Relaxed structures from a DFT study of the reaction Ni(CH2CHCH2)2* → Ni(CH2CHCH2)* + CH2CHCH2* on Al/Ni-terminated NiAl(110) precovered with 2.1 CH2CHCH2 per nm²

They can include metastable forms and reference structures, such as a clean host or a free molecule. Learned potentials proposed many of the starting structures, and made any amorphous part.

A slab (Al32C6H10Ni32), relaxed in rev-vdW-DF2 with the first 32 atoms held:
80
Lattice="9.9787 0 0 -3.3262 9.408 0 0 0 25" pbc="T T F"
Ni 0 0 6
Al 2.495 0 6
Ni 4.989 0 6
Al 7.484 0 6
Al -0.832 2.352 6
Ni 1.663 2.352 6
Al 4.158 2.352 6
Ni 6.652 2.352 6
Ni -1.663 4.704 6
Al 0.832 4.704 6
Ni 3.326 4.704 6
Al 5.821 4.704 6
Al -2.495 7.056 6
Ni 0 7.056 6
Al 2.495 7.056 6
Ni 4.989 7.056 6
Al 0.832 1.176 8.037
Ni 3.326 1.176 8.037
Al 5.821 1.176 8.037
Ni 8.316 1.176 8.037
Ni 0 3.528 8.037
Al 2.495 3.528 8.037
Ni 4.989 3.528 8.037
Al 7.484 3.528 8.037
Al -0.832 5.88 8.037
Ni 1.663 5.88 8.037
Al 4.158 5.88 8.037
Ni 6.653 5.88 8.037
Ni -1.663 8.232 8.037
Al 0.832 8.232 8.037
Ni 3.326 8.232 8.037
Al 5.821 8.232 8.037
Al 7.484 0.036 10.009
Ni 1.64 2.345 10.01
Al 9.138 2.349 10.027
Al 4.153 2.351 10.017
Ni 6.645 2.377 10.017
Ni 3.304 4.702 10.044
Ni 8.296 4.7 10.025
Ni 5.004 7.058 10.039
Ni -3.302 9.397 10.048
Al 0.836 4.72 10.079
Al 5.828 4.733 10.081
Al 2.464 7.045 10.111
Al 7.482 7.042 10.099
Ni 0.017 7.099 10.14
Al -0.845 9.398 10.096
Ni 1.647 9.396 10.086
Ni 4.942 3.52 11.935
Ni 3.371 8.358 11.908
Ni 3.336 1.242 11.957
Ni 8.304 1.213 11.978
Ni -0.056 3.473 11.959
Al -0.811 5.818 12.017
Al 4.113 5.894 12.032
Al 0.825 1.191 12.146
Al 5.822 1.246 12.148
Al 2.462 3.474 12.092
Al 7.457 3.532 12.133
Ni -1.727 8.201 12.125
Al 5.748 8.301 12.059
Ni 1.689 5.784 12.224
Ni 6.576 5.902 12.237
Al 0.795 8.325 12.277
C -1.965 7.83 14.132
C 2.524 5.629 14.161
C 6.787 7.038 14.166
C 1.386 7.893 14.235
C 6.727 5.63 14.29
C 1.361 6.429 14.255
H 3.478 6.122 14.4
H 5.856 7.594 14.364
H 2.393 8.304 14.403
H 2.476 4.598 14.526
H -1.108 7.287 14.544
H 7.635 5.102 14.602
H 5.805 5.169 14.649
H 0.447 5.931 14.594
H -2.058 8.81 14.616
H 0.659 8.383 14.897
